Calculated properties

compound; symmetry; case; observed; method; remark; result
SnTi2SrS6; No. 123; under 2 GPa; -; PBEsol; -; DOS near E_F (about ±0.2 eV) 0.288 states/eV per atom
AlInSe2Te; No. 8; +0.75% uniaxial deformation along [100]; -; PBE+D3(BJ); -; "unit-cell parameter a 6.878 Å; b-axis length 3.867 Å; unit cell dimension c 9.612 Å; mass density 5.551 g/cm³; mean distance to the closest neighbouring atom 2.621 Å; d_min(Te–first shell) 2.815 Å"
V2CO; R-3m; at 1.5 GPa; -; LDA; -; atomic volume 8.7 Å³ per atom
Al4W; No. 87; biaxial ε_∥ = +1.2%, (100) plane; unstrained Al4W (Cm): density 6.04 g/cm³ (X-ray); PBE; doubtful: the cells may differ in a second way, such as a distortion that only some of them made, so their differences needn't come from the stated change; "mass density 6.264 g/cm³; mean distance to the closest neighbouring atom 2.676 Å; d_min(Al–first shell) 2.633 Å; longest Al–X distance (X = first-shell neighbor) 3.076 Å; lattice strain Δd/d_0 of the (100) planes -2.340 %"
ordered Hf0.25Zr0.5Ti0.25N; No. 10; biaxial ε_∥ = +3.6%, (001) plane; -; PBEsol; -; computed energy band gap 0.00 eV
GaCuMg4O6; No. 10; -; -; LDA; -; atomic volume 9.3 Å³ per atom
In2NiCu3Ag2; No. 160; under 3 GPa; -; LDA; -; computed energy band gap 0.00 eV
NbNBr; Pmn21; -; -; r²SCAN+D3(BJ); -; atomic volume 21.3 Å³ per atom
ordered Ta0.5Nb0.5As0.5P0.5; No. 44; -; -; PBEsol; -; DOS near E_F (about ±0.2 eV) 0.144 states/eV per atom
Hf2ZrSiO8; Pm; -; -; PBEsol; -; average Si-site bond length (7 nearest neighbors) 2.060 Å
Ta2VC3; No. 164; -; -; LAK; doubtful: it includes the strain energy of another functional's geometry; formation energy from the elements -0.59 eV/atom
ZnGeSi2N4; No. 82; under 3 GPa; -; PBEsol; -; relative volume variation -1.641 %
orthorhombic TiLa2O5; -; biaxial ε_∥ = -2%, (001) plane; -; r2SCAN; -; electron effective mass 2.14 m₀
InAuNiZr2; No. 65; [001], [010] shear strain component = +3.6%; -; PBE; -; DOS near E_F (about ±0.2 eV) 0.590 states/eV per atom
NiCoFe; No. 10; -1.6% uniaxial deformation along [001]; -; EAM (force field); -; "E_strained − E_unstrained 2.355 meV per atom; axial stress under uniaxial loading (tensile positive) -4.307 GPa"
GeSe (germanium(II) selenide); -; two-dimensional structure, +2.25% uniaxial strain along the shortest lattice vector; -; HSE06@PBE; -; computed smallest direct gap 1.253 eV